{"compound": "LaLi3As2", "space_group": "P-3m1, No. 164", "method": "evGW0", "calculated band gap [eV]": 0.92}
{"compound": "CrNiF6", "space_group": "R-3, No. 148", "method": "HSE06 hybrid DFT", "calculated band gap [eV]": 2.28}
{"compound": "AlGaIn2As4", "space_group": "I-4, No. 82", "method": "r2SCAN meta-GGA", "calculated band gap [eV]": 0.88}
{"compound": "Ag2OF", "space_group": "Pmma, No. 51", "method": "r2SCAN meta-GGA", "calculated band gap [eV]": 0.00}
{"compound": "Al3Be6Ca2SrP9", "space_group": "P63, No. 173", "method": "HSE06 hybrid DFT", "calculated band gap [eV]": 1.01}
{"compound": "Sc2LiO2N", "space_group": "P-3m1, No. 164", "method": "HSE06 hybrid DFT", "calculated band gap [eV]": 3.22}
{"compound": "Hf3InN5", "space_group": "P-1, No. 2", "method": "r2SCAN meta-GGA", "calculated band gap [eV]": 1.34}
{"compound": "wolframite-type WFeO4", "method": "r²SCAN+U", "calculated band gap [eV]": 1.82}
{"compound": "W19MoSi4", "space_group": "P4/mmm", "method": "DFT (PBEsol)", "calculated band gap [eV]": 0.00}
{"compound": "TcTi3O8", "space_group": "C222, No. 21", "method": "HSE06 hybrid DFT", "calculated band gap [eV]": 2.41}
{"compound": "AlGe3N5", "space_group": "Pmn21, No. 31", "method": "r2SCAN meta-GGA", "calculated band gap [eV]": 2.43}
{"compound": "CaBa2Cs6I12", "space_group": "R-3, No. 148", "method": "r2SCAN meta-GGA", "calculated band gap [eV]": 4.25}